First-principles data

Hf₄CoIr₃Sb₄ (space group #215) / DFT (PBEsol) / energy of formation -0.88 eV/atom